Ba2Al3InSe4Te4 [Pm]; PBEsol+D3; computed band-gap energy 1.78 eV
Ni2CuGa [P4/mmm], constrained to the Pt2CuGa lattice; r²SCAN (remark: doubtful); average Fermi velocity 3.253 10⁵ m/s
IrCuZnSn [I-4m2]; r²SCAN; lowest zone-centre optic mode frequency (negative when imaginary) 90.59 cm^-1
In2Al2P3As [P-4m2]; HSE; lowest zone-centre optic mode frequency (negative when imaginary) 55.69 cm^-1
Hf6W3Pd2Au [Cmmm]; HISS; V/N 18.5 Å³ per atom
Sc2BiS4 [C2/m]; r²SCAN; lowest zone-centre optic mode frequency (negative when imaginary) -58.10 cm^-1
NaTaN2 [R-3m]; rSCAN; computed smallest valence-to-conduction band gap at the same k-point 2.197 eV
Zr2MoRh [P4/mmm], constrained to the Zr2MoAg lattice; WC; mean density of states in a window of roughly ±0.2 eV centred on EF 0.901 states/eV per atom; average Fermi velocity 3.119 10⁵ m/s
CaBi2O6 [P-31m], -0.5% biaxial strain in the (0001) plane; HSE (remark: without LO-TO splitting); top zone-centre optical mode 603 cm^-1
L12 Ag3Mg; rev-vdW-DF2; lowest zone-centre optic mode frequency (negative when imaginary) 100.6 cm^-1
chalcopyrite Ga0.5Al0.5As; vdW-DF3-opt1; formation energy from the elements -0.40 eV per atom
In6As5N [P31m], +0.5% (10-10) biaxial strain; GGA-PBEsol; lowest zone-centre optic mode frequency (negative when imaginary) 42.33 cm^-1